DFT results

- dissociation of adsorbed (CH$_3$)$_3$CNH$_2$ into adsorbed CH$_3$C(CH$_2$)(CH$_3$)NH$_2$ and H on Mo(110) with 1.7 preadsorbed ethylbenzene molecules per nm², 1.75 nm² cell, PhEt: ethylbenzene: harmonic transition-state theory on rev-vdW-DF2 (remark: this method missed its lab check on clean surfaces' barriers; the layer rearranges into a higher form than its reference, and a lower one may exist; the search may have missed a lower arrangement of the layer; any barrier to entering the layer is left out; may be too fast, as any rise to the separated fragments isn't counted) log10 of the unblocked reaction probability per gas-surface encounter at 300 °C (no blocking by the layer) -1.9
- Zr(CH$_3$O)(CH$_3$) adsorbed on Al-terminated D023-ZrAl$_3$(110): rev-vdW-DF2 sum of net atomic Bader charges over the adsorbate 0.17 e, ΔWF on adsorption, 1.47 nm² per adsorbate -0.37 eV, highest unscaled harmonic adsorbate frequency ω$_{max}$ 2975 cm-1
- reaction 7 AlH3(N(CH3)3)(g) + 3 [CuCl]3(g) → Cu9Al4(s) + 3 AlCl3(g) + 7 N(CH3)3(g) + 21/2 H2(g): ωB97M-V with measured sublimation enthalpies and rev-vdW-DF2's formation energy of the solid (remark: this method missed its lab check) ΔH_298K for the reaction -11.47 eV
- gas-phase dissociation WF6(thf)⁻ (in loosely held pieces) → WF5(thf)⁻ + F, thf: tetrahydrofuran: ωB97M-V//ωB97X-D3(BJ) (remark: not checked against measurements) ΔE$_{diss}$(0 K) 5.25 eV